Computed values

At the PBEsol0 level, In2Ga4P3As3 (Cm) (remark: doubtful: it includes the strain energy of another functional's geometry) shows a formation energy referenced to the P3m1 phases of In2PAs and Ga2PAs of 7.147 meV atom⁻¹.